Simulation summary

We ran DFT (PBEsol) on YSc3B8 (P6/mmm) and found that its formation energy is -0.8 eV per atom.
When the fcc silver(111) surface (7.2 Å slab) is calculated with SCAN (remark: doubtful: it includes the strain energy of another functional's geometry), the surface energy is 0.9 J/m². Experimentally, Ag (Fm-3m) has a mean surface energy of 1.13 J/m² (solid-vapor).
We ran PBE0@PBE on the wurtzite Si0.5Ge0.5(10-10) surface (10.3 Å film with H-terminated surfaces) and found that its calculated smallest direct gap is 2.072 eV.
When the hexagonal germanium dioxide(0001) surface (5.8 Å slab) is calculated with DFT (LDA), the electron affinity is 6.3 eV.
We ran DFT (PBE) on LaLuY2N3F3 (#6) and found that its volume is 16 Å³ per atom.
When ordered LiSbSe0.5S1.5 (#6) is calculated with PET-OMat-S (machine-learned potential), the volume is 23 Å³ per atom.
When a neutral oxygen vacancy defect (site 2 of 4) in Hf2TiVO8 (#35) (supercell of 24 atoms) is calculated with DFT (PBE), the net spin moment of the cell is 4 μB and the largest spin moment on one atom is 1.586 μB.
We ran DFT (PBE) on IrNiGe2 (Pmn21) and found that its volume is 15 Å³ per atom.